## orthorhombic AgSbSe(010) surface in Pnma, no. 62, 6.4 Å slab
HISS+SOC results
remark: doubtful: it includes the strain energy of another functional's geometry
E_surf: 0.28 J m⁻²

## monoclinic V2WNb3C6 in Pm, no. 6, neutral missing vanadium atom (site 1 of 2), 24-atom supercell, elemental reference states
r²SCAN results
energy of formation: 4.42 eV

## tetragonal ZnPrSbO(101) surface in P4/nmm, no. 129, 7.5 Å slab
PBEsol results
maximum spin magnetic moment on a single atom: 1.956 μB

## orthorhombic Nb3Ag2Se6Te(010) surface in Amm2, no. 38, 15.2 Å slab
HSE06 results
work function: 4.23 eV

## monoclinic Mo3Ta2S5Se5 in Cm, no. 8
r²SCAN+D3(BJ) results
DOS near E_F (about ±0.4 eV): 0.366 states/eV per atom

## hexagonal SnZr4C2Sb in P-6m2, no. 187, neutral missing Zr atom (site 1 of 2), 32-atom supercell, elemental reference states
r²SCAN results
remark: doubtful
energy of formation: 3.91 eV

## La3Ni3Ge2 in Cmcm
PBEsol results
DOS near E_F (about ±0.4 eV): 0.815 states/eV per atom
polycrystalline shear modulus in the Voigt-Reuss-Hill approximation: 17.10 GPa
E_VRH: 47.45 GPa
ν_H: 0.388
aggregate compressional wave velocity V_P: 3.599 km/s
v_t (polycrystal): 1.541 km/s

## monoclinic HgC4N2H4Br2(100) surface in C2/m, no. 12, 17.9 Å slab
PBEsol results
CBM depth below vacuum: 3.96 eV

## tetragonal InPd2Pu2(100) surface in P4/mbm, no. 127, 3.7 Å slab
r²SCAN results
remark: not the ground state
DOS near E_F (about ±0.2 eV): 1.004 states/eV per atom
spin polarization near E_F: 48.29 %
maximum spin magnetic moment on a single atom: 5.426 μB

## alpha-LaB3O6
HISS results
calculated width of the largest electronic gap close to E_F: 8.428 eV
calculated occupied-unoccupied gap: 8.428 eV

## tetragonal Al4CuNi2Pt(110) surface in P4mm, no. 99, 6.2 Å slab
SG4 results
remark: doubtful
DOS near E_F (about ±0.2 eV): 0.485 states/eV per atom

## tetragonal CoMo4Ta5 in P4/mmm, no. 123
MACE-MPA-0 (machine-learned potential) results
heat of formation: -0.18 eV atom⁻¹

## stannite Cu2HgSnSe4 in I-42m, S substituting for Se, 1 in 16
PBE0 results
calculated width of the largest electronic gap close to E_F: 0.992 eV
calculated occupied-unoccupied gap: 0.992 eV
experiment: undoped Cu2HgSnSe4 (tetragonal, I-42m): band gap = 0.17 eV

## orthorhombic ordered CdSe0.5Te0.5 in Pmm2, no. 25, neutral missing Te atom (site 1 of 3), 24-atom supercell, elemental reference states
PBEsol results
energy of formation: 2.43 eV

## tetragonal CdCs2GeTe4(100) surface in I-42m, no. 121, 18.0 Å slab
WC results
CBM depth below vacuum: 4.09 eV

## tetragonal CuIr4 in I4/m, no. 87, Ag substituting for Ir, dopant: Ag, 25%
rMS-RPBEl results
DOS near E_F (about ±0.4 eV): 0.988 states/eV per atom